Calculated properties

Calculations on BaIrGeO6 (space group P312) with HSE06 hybrid DFT (remark: doubtful: it includes the strain energy of another functional's geometry) yield a ΔHf of -1.55 eV atom⁻¹.
With PET-OMat-S (machine-learned potential), we obtain for NbMo (space group Pm-3m) a ΔHf of -0.09 eV atom⁻¹.
Calculations on Zr6O2N (space group P-31m) with r2SCAN meta-GGA yield a ΔHf of -1.74 eV atom⁻¹.
Calculations on Cs2KAg3O6 (space group C2/m) with BLYP+D3 (remark: doubtful: it includes the strain energy of another functional's geometry) yield a ΔHf of -0.83 eV atom⁻¹.
With DFT (PBEsol), we obtain for MoTi5ZrN7 (space group R3m) a ΔHf of -1.67 eV atom⁻¹.
With MACE-MPA-0 (machine-learned potential), we obtain for Nb5Fe4Au (space group P4/mmm) a ΔHf of -0.04 eV atom⁻¹.
Calculations on AgCu2AsSe4 (space group I-42m) with r2SCAN+D4 yield a ΔHf of -0.16 eV atom⁻¹.
Calculations on WTi2IrO8 (space group Cmm2) with DFT-LDA (remark: doubtful: it includes the strain energy of another functional's geometry) yield a ΔHf of -2.75 eV atom⁻¹.
Calculations on rocksalt InN with DFT-LDA yield a ΔHf of -0.03 eV atom⁻¹. Measurements on InN (P63mc) find a formation enthalpy of -4.8 kcal/mol (298 K).
Calculations on MgP2O6 (space group P-31m) with HSE06 hybrid DFT yield a ΔHf of -2.37 eV atom⁻¹.
Calculations on CuSnZn2O4 (space group Pmm2) with MACE-MPA-0 (machine-learned potential) yield a ΔHf of -1.18 eV atom⁻¹.
Calculations on Ti2VMoC4 (space group C2/m) with DFT (PBEsol) yield a ΔHf of -0.64 eV atom⁻¹.
Calculations on Sc5Rh4Pd (space group P4/mmm) with DFT (PBEsol) yield a ΔHf of -0.99 eV atom⁻¹.
Calculations on GeZrTi2O8 (space group P422) with TM (remark: doubtful: it includes the strain energy of another functional's geometry) yield a ΔHf of -2.67 eV atom⁻¹.
With r2SCAN meta-GGA, we obtain for Sr6AsP2At3 (space group C2/m) (C2/m order with 33% unlike pairs) a ΔHf of -1.69 eV atom⁻¹.
Calculations on μ-W6Fe7 with r2SCAN meta-GGA (remark: doubtful) yield a ΔHf of 0.13 eV atom⁻¹.
With HSE06 hybrid DFT, we obtain for Hf3SnS5Te3 (space group P3m1) (remark: doubtful: it includes the strain energy of another functional's geometry) a ΔHf of -1.13 eV atom⁻¹.
With rVV10, we obtain for C6H6O4 (space group P21) a ΔHf of -0.52 eV atom⁻¹.
Calculations on Ti3CrAl2C2 (space group P3m1) with r2SCAN meta-GGA yield a ΔHf of -0.62 eV atom⁻¹.
With r2SCAN meta-GGA, we obtain for Li2SnI4 (space group P1) (P1 configuration, 62% heteroatomic pairs) (remark: doubtful: it includes the strain energy of another functional's geometry) a ΔHf of -1.13 eV atom⁻¹.
With r2SCAN+D3(BJ), we obtain for Hf2ZrSnS8 (space group P-1) (ordered, space group P-1) a ΔHf of -1.53 eV atom⁻¹.
With r2SCAN meta-GGA, we obtain for Ba2TlNbO6 (space group I4/m) a ΔHf of -2.65 eV atom⁻¹.
With DFT-LDA, we obtain for LiScSn2O6 (space group R3) (remark: doubtful: it includes the strain energy of another functional's geometry) a ΔHf of -2.50 eV atom⁻¹.
With HSE06 hybrid DFT, we obtain for AgBC4As4 (space group P-43m) a ΔHf of 1.26 eV atom⁻¹.